First-principles data

| formula | theory | remark | E_a (exchange mechanism, adatom with surface atom) [eV] |
|---|---|---|---|
| single Ru adatom on a 1-ML pseudomorphic Pd overlayer on Cu(111) | r2SCAN+rVV10 | not checked against measurements; a lower site may have been missed; the adatom is metastable, as it's lower once it enters or rearranges the surface; it may sink or react before it hops; the adatom is partly embedded, or the surface buckles under it; the added element's arrangement is assumed | 0.508 |
| single Co adatom on the Mo_0.75Cu_0.25 top layer of Mo(110) | r2SCAN+rVV10 | not checked against measurements; a lower route may have been missed; functionals disagree on its spin; the added element's arrangement is assumed | 0.970 |